1. NbWCN (space group Cm): HSE density of states within about 0.4 eV of the Fermi level 0.110 states/eV per atom
2. Ba3FeSn2O9 (space group #164): MS-PBEl density of states within about 0.4 eV of the Fermi level 0.094 states/eV per atom, spin polarisation near the Fermi level 96.66 %, largest spin moment on one atom 3.432 μB
3. YPt6B2 (space group #162), Ga at the B position, site fraction 1/6: HSE density of states within about 0.4 eV of the Fermi level 0.242 states/eV per atom
4. CeMo2CSi2 (space group P4/mmm), Ga substituting for Si, 1 in 8: r²SCAN+D3(BJ)-ATM density of states within about 0.4 eV of the Fermi level 1.120 states/eV per atom
5. ZrMoZn4 (space group F-43m), neutral Zn vacancy, 24-atom cell: HSE density of states within about 0.4 eV of the Fermi level 0.432 states/eV per atom
6. Au3SnSb2 (space group #139), Bi at the Sn position, site fraction 1/5: GGA-PBEsol density of states within about 0.4 eV of the Fermi level 0.421 states/eV per atom
7. Ca2Ni6GeC (space group #166): DFT-LDA density of states within about 0.4 eV of the Fermi level 0.518 states/eV per atom
8. Hf3GaN2 (space group #194): HSE density of states within about 0.4 eV of the Fermi level 0.286 states/eV per atom